DFT results

* bixbyite In2O3, defect pair of zirconium incorporated on the indium sublattice and an indium vacancy defect (ZrIn–VIn), charge -1, spin 1/2, on the In site with 6 O at a mean 2.18 Å and the In site with 6 O at a mean 2.19 Å, about C1 symmetry, nucleus: O with 3 In at 2.16 to 2.30 Å, with the most spin: DD-PBE0 on HSE06 geometries (remark: this charge is never the stable one) ¹⁷O hyperfine coupling (Axx + Ayy + Azz)/3 -42.8 MHz, anisotropic part b of the ¹⁷O hyperfine interaction (A∥ = a_iso + 2b) -128 MHz, quadrupolar coupling constant χ of oxygen-17 -14.1 MHz, site spin magnetisation (Voronoi-cell integration) 0.883 electrons
* W(110) (clean), band of the symmetric C-H stretch of CH3 bonded to C (one mode per cell) at the reacting site after the step EtSH → SEt* + H* (EtSH dissociates at a bond to H), 1.1 nm² per periodic cell: rev-vdW-DF2 (remark: the product may have lower forms) average length of the stretching bonds 1.102 Å
* Ta3N5 (Cmcm), K on Ta's site, on the 8f site with 6 N neighbours at a mean 2.09 Å: DD-RSH-CAM highest stable charge state 4 e
* the reaction Ru(Me-amd)2(CO)2* → Ru(Me-amd)(CO)2* + Me-amd* on Ru(10-15) precovered with 5.9 O per nm², 1.69 nm² cell, Me-amd: N,N'-dimethylacetamidinate: optB88-vdW//rev-vdW-DF2 (remark: the same calculation in rev-vdW-DF2 missed its lab check on clean surfaces' barriers; the layer rearranges into a higher form than its reference, and a lower one may exist; the search may have missed a lower arrangement of the layer; it binds differently on the clean surface) ΔΔE_TS (covered − clean, each vs. gas phase) 1.56 eV